Calculated properties

Q: What does PBE+D3(BJ) give for TaW3Se8 (Pmm2, No. 25)?
A: The maximum distance from Se to its first-shell neighbors is 2.578 Å.

Task: estimate the PBEsol result for Ga6Se7 (P21/m, No. 11) (under an applied pressure of 8 GPa) (remark: doubtful).
Answer: maximum distance from Se to its first-shell neighbors 2.663 Å

Task: estimate the PBE+D3(BJ) result for NbW2MoSe8 (Imm2, No. 44) (biaxial ε_∥ = +1.5%, (010) plane).
Answer: maximum distance from Se to its first-shell neighbors 2.583 Å and out-of-plane strain ε_⊥ for the (010) orientation -0.583 %

Q: What does r2SCAN give for Pb2Sn8Se5Te5 (Cm) (-0.8% biaxial strain in the (001) plane)?
A: The maximum distance from Se to its first-shell neighbors is 3.478 Å and the out-of-plane strain ε_⊥ for the (001) orientation is 0.784 %.

Task: estimate the PBE result for Pd3Nb2Se8 (Pbam, No. 55).
Answer: maximum distance from Se to its first-shell neighbors 2.668 Å

Q: What does r2SCAN give for Pb3SSe2 (C2/m, No. 12) (biaxial ε_∥ = +3.6%, (001) plane)?
A: The maximum distance from Se to its first-shell neighbors is 3.139 Å and the out-of-plane strain ε_⊥ for the (001) orientation is -3.747 %.

Task: estimate the r2SCAN result for InGaTeSe (P2/m) (at 1 GPa).
Answer: maximum distance from Se to its first-shell neighbors 3.113 Å and dilatation ΔV/V -2.208 %

Q: What does PBE give for monoclinic Cr3Se4 (C2/m, No. 12) (under uniaxial strain of -1% in the [010] direction)?
A: The maximum distance from Se to its first-shell neighbors is 2.648 Å and the average lateral strain is 0.283 %.

Q: What does PBE+D3(BJ) give for BiSbSeTe2 (Cm, No. 8) (biaxial ε_∥ = +3%, (001) plane)?
A: The maximum distance from Se to its first-shell neighbors is 3.129 Å and the out-of-plane strain ε_⊥ for the (001) orientation is -2.342 %.

Q: What does PBEsol give for Cd2Sn4S3Se3 (P2/m, No. 10) (biaxial ε_∥ = +2%, (100) plane)?
A: The maximum distance from Se to its first-shell neighbors is 2.994 Å and the out-of-plane strain ε_⊥ for the (100) orientation is -2.043 %.

Task: estimate the PBEsol result for Tl2Ga2SeTe3 (Fmm2, No. 42) (biaxial ε_∥ = +1%, (100) plane).
Answer: maximum distance from Se to its first-shell neighbors 2.455 Å and out-of-plane strain ε_⊥ for the (100) orientation -0.468 %

Q: What does rev-vdW-DF2 give for SnGe3Se2Te2 (Pm, No. 6) (biaxial ε_∥ = -2%, (001) plane)?
A: The maximum distance from Se to its first-shell neighbors is 3.089 Å and the out-of-plane strain ε_⊥ for the (001) orientation is 0.185 %.

Task: estimate the rev-vdW-DF2 result for PbGeSSe (Pm) (+2.4% biaxial strain in the (001) plane).
Answer: maximum distance from Se to its first-shell neighbors 3.214 Å and out-of-plane strain ε_⊥ for the (001) orientation -1.170 %

Task: estimate the r²SCAN+D3(BJ) result for Se (P21/c) (-1.5% biaxial strain in the (001) plane).
Answer: maximum distance from Se to its first-shell neighbors 2.361 Å

Q: What does PBE+D3(BJ) give for HfSSe (P2/m, No. 10) (biaxial ε_∥ = +1.5%, (100) plane)?
A: The maximum distance from Se to its first-shell neighbors is 2.672 Å and the out-of-plane strain ε_⊥ for the (100) orientation is -0.602 %.

Task: estimate the PBEsol result for PbCd3S2Se2 (Cm, No. 8) (biaxial ε_∥ = -1%, (100) plane).
Answer: maximum distance from Se to its first-shell neighbors 2.926 Å and out-of-plane strain ε_⊥ for the (100) orientation 1.045 %